Within r²SCAN, ZnFeMn (space group #107) is found to have a perceptual lightness L* of 78, an a* value of 0.00, a CIE b* of 2 and a C* (CIELAB color) of 2.
Within r²SCAN, Al2Zn2ScLa (space group #164) is found to have a perceptual lightness L* of 77, an a* value of -1, a CIE b* of 4 and a C* (CIELAB color) of 4.